Compound	Space group	Case	Theory	DOS within ~0.4 eV of EF [states/eV per atom]
6R-TaS₂	#160	selenium on the sulfur site (site 4 of 4), 1/16 substitution	DFT-r2SCAN	0.462